Simulation summary

Crystal & Method & Remark & Energy relative to the lonsdaleite structure [meV/atom] \\
\hline
open-framework silicon (Si24) & revPBE & doubtful: it includes the strain energy of another functional's geometry & 72.91 \\
ST12 germanium & MACE-MPA-0 (machine-learned potential) & - & 154.9 \\